{"formula": "NH2- and NH-covered beta-phase Si3N4(0001) (6.0 and 6.0 per nm², respectively)", "case": "surface N atom (bonded to H and Si, and to B of the adsorbate; donating an H bond to N; level with the adsorbate-free surface's top heavy atom) beside the adsorbed product of the step N-BCl2* + NH3 → N-BCl(NH2)* + HCl (earlier: BCl3 binds at N-H and loses Cl as HCl), coverage 0.67 per nm²", "xc": "r2SCAN on r2SCAN+rVV10 geometries", "remark": "the product may have lower forms", "ground-state QTAIM charge of N [e]": -2.00, "Bader charge on core-ionised N, counting the hole's positive charge [e]": -1.60}